Simulation summary

compound  symmetry  system  functional  remark  result
bixbyite In2O3  Ia-3, no. 206  N–Si complex (NO–SiIn), charge +4, C1 symmetry, local vibrational mode: the 4th highest of 6 found about its light atoms  r2SCAN  the defect has a further local mode, which wasn't calculated  share of the mode's kinetic energy (on an O 1.65 Å from the defect's Si) 0.55; share of the mode's kinetic energy (on the defect's Si) 0.18; share of the mode's kinetic energy (on an O 1.64 Å from the defect's Si) 0.13; share of the mode's kinetic energy (on an O 1.61 Å from the defect's Si) 0.07; share of the mode's kinetic energy (on the defect's N) 0.04
baddeleyite (ZrO2)  -  Sc–Si complex (ScZr–SiZr), charge -1, C1 symmetry, local vibrational mode: the highest of 3  r2SCAN  -  share of the mode's kinetic energy (on an O 1.64 Å from the defect's Si) 0.41; share of the mode's kinetic energy (on the defect's Si) 0.35; share of the mode's kinetic energy (on an O 1.65 Å from the defect's Si) 0.16
wurtzite GaN  P63mc  B on Ga's site next to Mn on Ga's site, charge 0, C1 symmetry, local vibrational mode: the 6th highest of 9, in a phonon gap  r2SCAN  -  share of the mode's kinetic energy (on the defect's B) 0.21; share of the mode's kinetic energy (on an N 1.62 Å from the defect's B) 0.18; share of the mode's kinetic energy (on an N 1.66 Å from the defect's B) 0.17; share of the mode's kinetic energy (on an N 1.67 Å from the defect's B) 0.12; share of the mode's kinetic energy (on an N 1.68 Å from the defect's B) 0.11; share of the mode's kinetic energy (on a nearby Mn) 0.06
α-Al2O3  R-3c, no. 167  C–Ga complex (CO–GaAl), charge +3, C1 symmetry, local vibrational mode: the highest of 2  r2SCAN  -  share of the mode's kinetic energy (on the defect's C) 0.65; share of the mode's kinetic energy (on an O 1.41 Å from the defect's C) 0.24; share of the mode's kinetic energy (on an O 1.43 Å from the defect's C) 0.07; angle of the motion from the c axis (for the defect's C) 22 degrees
monoclinic HfO2  -  Ti–N complex (Ti_Hf–N_i), charge +2, C1 symmetry, local vibrational mode: the highest of 2  r2SCAN  -  share of the mode's kinetic energy (on the defect's N) 0.62; share of the mode's kinetic energy (on an O 1.36 Å from the defect's N) 0.24; share of the mode's kinetic energy (on an O 1.37 Å from the defect's N) 0.14
zinc-blende GaAs  F-43m  S on As's site next to interstitial H, charge 0, C3v symmetry, local vibrational mode: the 4th highest of 4, 2-fold degenerate  r2SCAN  may lie within the host's longitudinal optical band  share of the mode's kinetic energy (on a Ga 1.61 Å from the defect's H) 0.24; share of the mode's kinetic energy (on the defect's S) 0.22; share of the mode's kinetic energy (on a nearby As, the highest in share of 3 such) 0.11; share of the mode's kinetic energy (on a nearby As, the 2nd highest in share of 3 such) 0.10; share of the mode's kinetic energy (on a nearby As, the 3rd highest in share of 3 such) 0.10
diamond (C)  -  As–C complex (As_C–C_i), charge -1, Cs symmetry, local vibrational mode: the highest of 5 found about its light atoms, mainly a stretch of C-C  r2SCAN  the defect has a further local mode, which wasn't calculated  share of the mode's kinetic energy (on the defect's C) 0.59; share of the mode's kinetic energy (on a C 1.33 Å from the defect's C) 0.34; share of the mode's kinetic energy (on a C 1.38 Å from the defect's C) 0.07; angle of the motion from a ⟨111⟩ direction (for the defect's C) 26 degrees
GaSb  -  Si–vacancy complex (SiSb–VSb), charge +2, Cs symmetry, local vibrational mode: the highest of 3, mainly a stretch of Ga-Si  r2SCAN  -  share of the mode's kinetic energy (on the defect's Si) 0.79; share of the mode's kinetic energy (on a Ga 2.38 Å from the defect's Si) 0.13; share of the mode's kinetic energy (on a Ga 2.42 Å from the defect's Si, the higher in share of 2 such) 0.03; share of the mode's kinetic energy (on a Ga 2.42 Å from the defect's Si, the lower in share of 2 such) 0.03; angle of the motion from a ⟨100⟩ direction (for the defect's Si) 16 degrees